Simulation summary

According to DD-PBE0 on HSE06 geometries, lithium substituting for aluminum next to titanium substituting for aluminum in AlN (charge 0, spin 1/2, about Cs symmetry, nucleus: N with 4 Al at 1.89 to 1.91 Å, 2.88 Å from the atom with the most spin, mean of 2 alike) has an isotropic ¹⁴N hyperfine coupling a of 3.52 MHz, an axial ¹⁴N hyperfine coupling b (A∥ = a + 2b) of 2.48 MHz, a quadrupole coupling eQVzz/h of ¹⁴N of 0.20 MHz and a net spin on the atom (in its Voronoi cell) of 0.043 electrons. At the PBEsol on HSE06 geometries level, F on N's site next to Fe on Ga's site in wurtzite GaN in P63mc (charge +2, spin 5/2, about Cs symmetry, nucleus: N with 1 Fe at 1.92 Å and 3 Ga at 1.95 to 1.97 Å, 1.92 Å from the atom with the most spin) shows an isotropic ¹⁴N hyperfine coupling a of 3.89 MHz, an axial ¹⁴N hyperfine coupling b (A∥ = a + 2b) of 0.83 MHz, a quadrupole coupling eQVzz/h of ¹⁴N of -0.72 MHz and a net spin on the atom (in its Voronoi cell) of 0.234 electrons. At the DD-PBE0 on HSE06 geometries level, a nitrogen antisite on the oxygen site next to an oxygen antisite on the nitrogen site in Si$_{2}$N$_{2}$O in Cmc2$_{1}$, No. 36 (charge -1, spin 1/2, about C1 symmetry, nucleus: N with 3 Si at 1.72 to 1.75 Å, 1.75 Å from the atom with the most spin, the lower in isotropic coupling's size of 2 such) (remark: this charge is never the stable one) shows an isotropic ¹⁴N hyperfine coupling a of 24.5 MHz, an axial ¹⁴N hyperfine coupling b (A∥ = a + 2b) of 2.83 MHz, a quadrupole coupling eQVzz/h of ¹⁴N of -2.17 MHz and a net spin on the atom (in its Voronoi cell) of 0.059 electrons. At the PBEsol on HSE06 geometries level, nitrogen substituting for oxygen next to zinc substituting for tin in cassiterite (SnO$_{2}$) (charge -2, spin 1/2, about C2v symmetry, nucleus: N with 1 Zn at 2.06 Å and 2 Sn at 2.08 Å, part of the defect and with the most spin) shows an isotropic ¹⁴N hyperfine coupling a of 20.6 MHz, an axial ¹⁴N hyperfine coupling b (A∥ = a + 2b) of 38.4 MHz, a quadrupole coupling eQVzz/h of ¹⁴N of 3.75 MHz and a net spin on the atom (in its Voronoi cell) of 0.885 electrons. According to DD-PBE0 on HSE06 geometries, C on B's site next to interstitial H in BN in F-43m (charge +1, spin 1/2, about C3v symmetry, nucleus: N with 1 C at 1.44 Å and 3 B at 1.57 to 1.62 Å, 1.44 Å from the atom with the most spin, mean of 3 alike) has an isotropic ¹⁴N hyperfine coupling a of -3.17 MHz, an axial ¹⁴N hyperfine coupling b (A∥ = a + 2b) of 2.39 MHz, a quadrupole coupling eQVzz/h of ¹⁴N of 2.73 MHz and a net spin on the atom (in its Voronoi cell) of 0.023 electrons. According to hybrid DFT (HSE06), cadmium substituting for silicon in beta-Si$_{3}$N$_{4}$ (charge 0, spin 1, about Cs symmetry, nucleus: N with 2 Si at 1.64 to 1.66 Å and 1 Cd at 2.03 Å, 3.41 Å from the atom with the most spin, mean of 2 alike) has an isotropic ¹⁴N hyperfine coupling a of 1.40 MHz, an axial ¹⁴N hyperfine coupling b (A∥ = a + 2b) of 1.30 MHz, a quadrupole coupling eQVzz/h of ¹⁴N of -1.60 MHz, a field-gradient asymmetry η of 0.03, a net spin on the atom (in its Voronoi cell) of 0.049 electrons and a net s spin on the atom (in its PAW sphere) of 0.002 electrons. At the DD-PBE0 on HSE06 geometries level, Hf on Ge's site next to N on O's site in α-quartz GeO2 in P3121 (charge +1, spin 1, about C1 symmetry, nucleus: N with 1 Ge at 1.90 Å and 1 Hf at 2.35 Å, part of the defect and with the most spin) shows an isotropic ¹⁴N hyperfine coupling a of 25.6 MHz, an axial ¹⁴N hyperfine coupling b (A∥ = a + 2b) of -22.3 MHz, a quadrupole coupling eQVzz/h of ¹⁴N of -3.80 MHz and a net spin on the atom (in its Voronoi cell) of 1.891 electrons.